Simulation summary

crystal  space group  method  result
ZrV6Sn6  P6/mmm  r2SCAN  interband ε2 at 0.5 eV 59; interband ε2 at 0.75 eV 43; interband ε2 at 1 eV 33; interband ε2 at 1.25 eV 27; interband ε2 at 1.5 eV 25; interband ε2 at 2 eV 20
orthorhombic Cu3Au3Zn2  Immm  r2SCAN  interband ε2 at 0.5 eV 116; interband ε2 at 0.75 eV 85; interband ε2 at 1 eV 36; interband ε2 at 1.25 eV 17; interband ε2 at 1.5 eV 8.7; interband ε2 at 2 eV 4.4
orthorhombic NiSnSb  Pmn21  r2SCAN  interband ε2 at 0.5 eV 33; interband ε2 at 0.75 eV 21; interband ε2 at 1 eV 25; interband ε2 at 1.25 eV 28; interband ε2 at 1.5 eV 33; interband ε2 at 2 eV 33
hexagonal LaMgNi2  P63/mmc  r2SCAN  interband ε2 at 0.5 eV 82; interband ε2 at 0.75 eV 40; interband ε2 at 1 eV 22; interband ε2 at 1.25 eV 21; interband ε2 at 1.5 eV 21; interband ε2 at 2 eV 21
orthorhombic Mg3Pt2Ga  Ibam  r2SCAN  interband ε2 at 0.5 eV 79; interband ε2 at 0.75 eV 60; interband ε2 at 1 eV 42; interband ε2 at 1.25 eV 32; interband ε2 at 1.5 eV 24; interband ε2 at 2 eV 15
monoclinic Y2Mn2C3  C2/m  r2SCAN  interband ε2 at 3 eV 12; interband ε2 at 5 eV 9.1
tetragonal YSc4Ru5  P4/mmm  r2SCAN  interband ε2 at 0.5 eV 29; interband ε2 at 0.75 eV 13; interband ε2 at 1 eV 5.6; interband ε2 at 1.25 eV 4.3; interband ε2 at 1.5 eV 5.6; interband ε2 at 2 eV 9.3
Y2Ir4InSi3  P-4m2  r2SCAN  interband ε2 at 0.5 eV 41; interband ε2 at 0.75 eV 36; interband ε2 at 1 eV 38; interband ε2 at 1.25 eV 25; interband ε2 at 1.5 eV 20; interband ε2 at 2 eV 16
ScIr3Al2  P4/mmm  r2SCAN  interband ε2 at 0.5 eV 63; interband ε2 at 0.75 eV 40; interband ε2 at 1 eV 26; interband ε2 at 1.25 eV 20; interband ε2 at 1.5 eV 18; interband ε2 at 2 eV 16
hexagonal CaZrPt2As2  P63/mmc  r2SCAN  interband ε2 at 3 eV 13; interband ε2 at 5 eV 9.8
rhombohedral BaPd2Au  R-3m  r2SCAN  interband ε2 at 0.5 eV 4.7; interband ε2 at 0.75 eV 5.5; interband ε2 at 1 eV 11; interband ε2 at 1.25 eV 11; interband ε2 at 1.5 eV 9.9; interband ε2 at 2 eV 8.4
orthorhombic Y2ZnGa3  Imm2  r2SCAN  interband ε2 at 3 eV 14; interband ε2 at 5 eV 9.3
tetragonal HfIrAu  I4mm  r2SCAN  interband ε2 at 3 eV 14; interband ε2 at 5 eV 15
tetragonal Ba2Pd4InGe3  P-4m2  r2SCAN  interband ε2 at 0.5 eV 90; interband ε2 at 0.75 eV 50; interband ε2 at 1 eV 34; interband ε2 at 1.25 eV 24; interband ε2 at 1.5 eV 21; interband ε2 at 2 eV 13
hexagonal SrLaSn  P63/mmc  r2SCAN  interband ε2 at 3 eV 12; interband ε2 at 5 eV 6.6
hexagonal Mg3Ru2IrSn3  P-62m  r2SCAN  interband ε2 at 0.5 eV 55; interband ε2 at 0.75 eV 61; interband ε2 at 1 eV 32; interband ε2 at 1.25 eV 16; interband ε2 at 1.5 eV 17; interband ε2 at 2 eV 14